- cubic ScAl<sub>3</sub>(110)/half-Heusler LiAlGe(110): r2SCAN+rVV10 shortest distance across the interface 2.50 angstrom, dipole potential step across the interface -0.0998 eV
- Pnma LaInO3(100) on Ia-3 La2O3(110): r2SCAN+rVV10 with HSE06 band edges valence band discontinuity ΔE<sub>v</sub> (positive if higher in the film) -0.492 eV, conduction band discontinuity ΔE<sub>c</sub> (positive if higher in the film) -1.05 eV
- Pm-3m RuAl(100) on P63/mmc Na3As(10-10), fit 3: r2SCAN+rVV10 with HSE06 band edges (remark: this method failed a lab check: a barrier's change between two metals on one substrate) n-SBH -0.331 eV, p-SBH 1.05 eV
- tetragonal MgF<sub>2</sub>(100)/orthorhombic GeSe(100) heterojunction: r2SCAN+rVV10 with HSE06 band edges valence band discontinuity ΔE<sub>v</sub> (positive if higher in the film) -6.60 eV, conduction band discontinuity ΔE<sub>c</sub> (positive if higher in the film) 1.70 eV
- MoSi<sub>2</sub>N<sub>4</sub>/Cu<sub>2</sub>WS<sub>4</sub> heterobilayer: HSE06 with r2SCAN's spin-orbit shift theoretical band gap E<sub>g</sub> of the bottom layer 2.48 eV, theoretical band gap E<sub>g</sub> of the top layer 2.40 eV
- WS<sub>2</sub>/HgI<sub>2</sub> heterobilayer: r2SCAN+rVV10 binding energy between the layers 11.4 meV Å⁻², interlayer distance 3.54 angstrom, interlayer dipole step 0.00117 eV
- tetragonal CuMnAs(110)/trigonal CaO<sub>2</sub>H<sub>2</sub>(0001): r2SCAN+rVV10 shortest distance across the interface 2.22 angstrom, dipole potential step across the interface 2.26 eV
- rhombohedral KPrS<sub>2</sub>(10-14)/cubic Ge(110) heterojunction: r2SCAN+rVV10 with HSE06 band edges (remark: 4f levels left out) valence band discontinuity ΔE<sub>v</sub> (positive if higher in the film) -2.28 eV, conduction band discontinuity ΔE<sub>c</sub> (positive if higher in the film) 0.126 eV
- hexagonal Ta<sub>3</sub>AlC<sub>2</sub>(0001)/rhombohedral CaCN<sub>2</sub>(11-20), fit 2: r2SCAN+rVV10 (remark: this method failed a lab check: work of separation) interfacial work of separation 1.47 J m-2
- fcc Au(100)/β-YSF(0001) Schottky contact, fit 4: r2SCAN+rVV10 with HSE06 band edges (remark: this method failed a lab check: a barrier's change between two metals on one substrate) n-SBH 2.16 eV, p-SBH 1.37 eV
- monoclinic Pt<sub>5</sub>Se<sub>4</sub>(001)/trigonal Si<sub>3</sub>N<sub>4</sub>(10-10) Schottky contact: r2SCAN+rVV10 with HSE06 band edges (remark: this method failed a lab check: a barrier's change between two metals on one substrate) n-SBH 4.89 eV, p-SBH 1.26 eV
- tetragonal ZnSnAs<sub>2</sub>(100)/cubic InP(100) heterojunction, fit 2: r2SCAN+rVV10 with HSE06 band edges valence band discontinuity ΔE<sub>v</sub> (positive if higher in the film) 0.537 eV, conduction band discontinuity ΔE<sub>c</sub> (positive if higher in the film) -0.202 eV
- PbI<sub>2</sub>/GeBi<sub>2</sub>Te<sub>4</sub> heterobilayer: r2SCAN+rVV10 binding energy between the layers 10.6 meV Å⁻², interlayer distance 3.76 angstrom, interlayer dipole step -0.0564 eV
- cubic BP(111)B/fluorite CaF<sub>2</sub>(111) heterojunction: r2SCAN+rVV10 with HSE06 band edges valence band discontinuity ΔE<sub>v</sub> (positive if higher in the film) 5.67 eV, conduction band discontinuity ΔE<sub>c</sub> (positive if higher in the film) -1.88 eV
- Co<sub>8</sub>Si [I4/mmm, no. 139]: DFT (r2SCAN) maximum atomic magnetic moment μ<sub>max</sub> 1.85 μB, net magnetization 1.65 T, magnitude of the spin polarization at the Fermi level 50 %, magnetic energy difference ΔE = E<sub>other</sub> − E<sub>FM</sub> (lowest-energy other order) 130 meV per magnetic atom
- fcc Al(111)/orthorhombic BeSiN<sub>2</sub>(100), fit 3: r2SCAN+rVV10 (remark: this method failed a lab check: work of separation) interfacial work of separation 2.38 J m-2
- tetragonal MoSi<sub>2</sub>(001)/orthorhombic P<sub>2</sub>O<sub>5</sub>(100) Schottky contact: r2SCAN+rVV10 with HSE06 band edges (remark: this method failed a lab check: a barrier's change between two metals on one substrate) n-SBH 1.09 eV, p-SBH 6.51 eV
- phase III KNO<sub>3</sub>(11-20)/orthorhombic Ba<sub>2</sub>ZnSb<sub>2</sub>(010): r2SCAN+rVV10 interfacial work of separation 0.447 J m-2, shortest distance across the interface 2.77 angstrom, dipole potential step across the interface 0.0703 eV
- rhombohedral Bi<sub>2</sub>Se<sub>3</sub>(0001)/monoclinic ZrS<sub>3</sub>(001): r2SCAN+rVV10 interfacial work of separation 0.290 J m-2, shortest distance across the interface 3.59 angstrom, dipole potential step across the interface 0.0442 eV
- I41/amd Mo2N(001) on Pnma NiSi(111): r2SCAN+rVV10 interfacial work of separation 3.38 J m-2, shortest distance across the interface 1.85 angstrom, work function of the film minus that of the substrate -0.930 eV
- cubic LaPb<sub>3</sub>(110)/orthorhombic Ca<sub>3</sub>AsN(100) Schottky contact: r2SCAN+rVV10 with HSE06 band edges (remark: this method failed a lab check: a barrier's change between two metals on one substrate) n-SBH 0.960 eV, p-SBH 0.671 eV
- hexagonal In<sub>2</sub>Se<sub>3</sub>(10-10)/cubic Ge(110): r2SCAN+rVV10 interfacial work of separation 1.29 J m-2, shortest distance across the interface 2.42 angstrom, dipole potential step across the interface 0.127 eV
- WGe<sub>2</sub> on a Si(110) substrate: DFT (r2SCAN) energy per unit interface area 0.901 J m-2
- cubic GaN(100)/cubic PbTe(100): r2SCAN+rVV10 interfacial work of separation 1.93 J m-2, shortest distance across the interface 2.39 angstrom, dipole potential step across the interface -1.04 eV
- cubic Ag<sub>3</sub>PO<sub>4</sub>(110)/orthorhombic SiSe<sub>2</sub>(010), fit 2: r2SCAN+rVV10 interfacial work of separation 0.479 J m-2, shortest distance across the interface 2.51 angstrom, dipole potential step across the interface 0.715 eV
- Fm-3m YSe(100) on F-43m AlSb(100): r2SCAN+rVV10 shortest distance across the interface 2.94 angstrom, dipole potential step across the interface -1.86 eV
- hexagonal ZrB<sub>2</sub>(11-20)/monoclinic Lu<sub>2</sub>WO<sub>6</sub>(100): r2SCAN+rVV10 (remark: this method failed a lab check: work of separation) interfacial work of separation 1.90 J m-2
- fcc Pt(110)/rhombohedral LaAlO<sub>3</sub>(10-14), fit 2: r2SCAN+rVV10 (remark: this method failed a lab check: work of separation) interfacial work of separation 1.74 J m-2
- monoclinic NbSb<sub>2</sub>(001)/tetragonal BaMoO<sub>4</sub>(001), fit 3: r2SCAN+rVV10 shortest distance across the interface 1.98 angstrom, dipole potential step across the interface 0.358 eV
- Nb<sub>0.7</sub>Ti<sub>0.3</sub>O<sub>2.35</sub> deposited on GaN: r2SCAN with hybrid band edges (remark: a learned potential made the glass; this method failed a lab check: barrier for electrons) conduction band offset (insulator minus the semiconductor) 0.715 eV
- tetragonal Ti<sub>5</sub>Te<sub>4</sub>(100)/hexagonal La(0001): r2SCAN+rVV10 interfacial work of separation 1.41 J m-2, shortest distance across the interface 2.99 angstrom, work function of the film minus that of the substrate 0.430 eV
- interface of CdSe with AlSb on GaSb(110): HSE06+SOC (remark: this method failed a lab check: barrier for electrons) conduction band discontinuity ΔE<sub>c</sub> (positive if higher in the second layer) 1.28 eV